Computed values

formula & case & method & remark & oxygen K-edge photoabsorption cross section at peak 1 of 3 [Mb] & O K-edge XANES peak height (absolute cross section, 2nd of 3 peaks) [Mb] & oxygen K-edge X-ray absorption cross section at peak 3 of 3 [Mb] \\
\hline
low-density amorphous InGaZnO4 (4.75 g/cm³) & O atom (neighbours Ga at 1.89 Å (which has 4 O), Ga at 1.91 Å (4 O), Zn at 1.95 Å (4 O); 2.12 Å from the defect) at an O vacancy (charge +2; the missing O was bonded to 2 In and 1 Ga; nearest metals Ga at 2.0 Å, In at 2.4 Å, Zn at 2.8 Å, Ga at 2.8 Å and In at 2.8 Å), spectral broadening 1 eV, measured ZnO peak used as the energy calibration standard & LAK with a full core hole on r2SCAN geometries & not checked against measurements; a learned potential made the glass; includes a lasting rearrangement of the glass & 1.01 & 0.89 & 0.44 \\